orthorhombic Se (110) in Cmcm, slab thickness = 8.7 Å / HSEsol (remark: doubtful) / electronic density of states near the Fermi level (within about 0.2 eV) 0.318 states/eV per atom
SmCu2Sn2 in P4/nmm / HSE06 / electronic density of states near the Fermi level (within about 0.2 eV) 0.453 states/eV per atom / degree of spin polarisation around EF 11.12 % / maximum local spin moment 5.857 μ_B
BaRhIrSn2 in P4/nmm / r²SCAN / electronic density of states near the Fermi level (within about 0.2 eV) 0.706 states/eV per atom
trigonal ordered Zr0.75Ti0.25As (11-20) in P3m1, slab thickness = 9.3 Å / MVS / electronic density of states near the Fermi level (within about 0.2 eV) 0.552 states/eV per atom